trigonal Ag7Si2 in No. 164 was studied in DFT-r2SCAN, where its formation energy equals 0.2 eV per atom. monoclinic In5Ag2 in No. 12 was studied in DFT-r2SCAN (remark: doubtful: it includes the strain energy of another functional's geometry), where its formation energy equals 0.0 eV per atom. La2SnBr2 in R-3m was studied in r2SCAN+D3(BJ), where its formation energy equals -1.8 eV per atom. tetragonal Ag2CaBaTe2F2 in No. 99 was studied in DFT-r2SCAN, where its formation energy equals -2.1 eV per atom. Within DFT-r2SCAN, orthorhombic HgZn3Se2Te2 in No. 38 is found to have a formation energy of -0.5 eV per atom. orthorhombic MoWSe4 in No. 35 was studied in PET-MAD-S 1.6 (machine-learned potential) (remark: doubtful: it includes the strain energy of another functional's geometry), where its formation energy equals -0.7 eV per atom. tetragonal InScTi6N2 in No. 123 was studied in WC (remark: doubtful: it includes the strain energy of another functional's geometry), where its formation energy equals -1.0 eV per atom. Ta4Mo3 in R3m was studied in RPA@r2SCAN, where its formation energy equals -0.1 eV per atom. orthorhombic Au2Cs4SbP in No. 38 was studied in DFT-PBEsol, where its formation energy equals -0.5 eV per atom. Within DFT (LDA), trigonal ZnLiNaTe2 in No. 156 (remark: doubtful: it includes the strain energy of another functional's geometry) is found to have a formation energy of -0.7 eV per atom. Within DFT-r2SCAN, Hf4MoC2N3 in I4mm is found to have a formation energy of -1.4 eV per atom. Within PET-MAD-S 1.6 (machine-learned potential), ZrVSb in I4/mmm is found to have a formation energy of -0.5 eV per atom. Within DFT-r2SCAN, rhombohedral Au3KRb2Sb2 in No. 166 is found to have a formation energy of -0.5 eV per atom. Within DFT-HSE06, tetragonal Pb4Rh2Mn in No. 123 (remark: not the ground state) is found to have a formation energy of 0.0 eV per atom. Within DFT-HSE06, rhombohedral PtCaGe2 in No. 166 (remark: doubtful: it includes the strain energy of another functional's geometry) is found to have a formation energy of -0.7 eV per atom. rhombohedral LuCuTe2 in No. 166 was studied in vdW-DF-cx (remark: doubtful: it includes the strain energy of another functional's geometry), where its formation energy equals -0.6 eV per atom. Within PET-OMAD-S (machine-learned potential), rhombohedral In2ZnAg in No. 166 is found to have a formation energy of 0.1 eV per atom. tetragonal Mg2PdY3 in No. 123 was studied in WC (remark: doubtful: it includes the strain energy of another functional's geometry), where its formation energy equals -0.3 eV per atom. Within DFT-r2SCAN, Y2TiMoCSi2 in Cm (Cm order with 33% unlike pairs) is found to have a formation energy of -0.7 eV per atom. cubic NbCoSr2O6 in No. 225 was studied in DFT-PBEsol, where its formation energy equals -2.6 eV per atom. Within MACE-MPA-0 (machine-learned potential), hexagonal Sn2AuNi3 in No. 194 is found to have a formation energy of -0.2 eV per atom. Within SCAN, tetragonal Lu2Sr3O5Te in No. 123 (remark: doubtful: it includes the strain energy of another functional's geometry) is found to have a formation energy of -3.2 eV per atom. triclinic BiSn4Cu2Ni6Sb in No. 1 was studied in N12 (remark: doubtful: it includes the strain energy of another functional's geometry), where its formation energy equals -0.2 eV per atom. Cs4BiPO5 in Cm was studied in AM05 (remark: doubtful: it includes the strain energy of another functional's geometry), where its formation energy equals -1.6 eV per atom. hexagonal GaYCO in No. 186 was studied in DFT-r2SCAN, where its formation energy equals -1.6 eV per atom. triclinic C16H4F6N2S2 in No. 2 was studied in DFT-r2SCAN (remark: doubtful: it includes the strain energy of another functional's geometry), where its formation energy equals -0.4 eV per atom. Within DFT-PBEsol, orthorhombic Pd2La3Ge2 in No. 71 is found to have a formation energy of -0.8 eV per atom. hexagonal Sb3Te3O in No. 176 was studied in MACE-MPA-0 (machine-learned potential), where its formation energy equals -0.4 eV per atom. tetragonal Sn6CoLa in No. 123 was studied in r2SCAN+rVV10, where its formation energy equals -0.1 eV per atom. Within rev-vdW-DF2, tetragonal Bi2Li2O2SSe in No. 99 is found to have a formation energy of -1.2 eV per atom. Within DFT-PBEsol, hexagonal Sn3AgNi8 in No. 187 is found to have a formation energy of -0.1 eV per atom. Within SevenNet-0 (machine-learned potential), cubic Ir6TaHf in No. 225 is found to have a formation energy of -0.7 eV per atom.